Simulation summary

C12H14Br2CuN2 (P21/c, #14) by r2SCAN+rVV10 shifted to the HSE06 gap => E_onset (direct absorption, α = 1/μm) 2.90 eV, theoretical absorption threshold measured from the band-gap energy 0.01 eV, E_onset (direct absorption, α = 10/μm) 4.42 eV, coefficient of direct absorption for 589 nm light 0.00 per μm, ideal PCE at 0.5 μm absorber thickness (direct transitions only) 2.5 %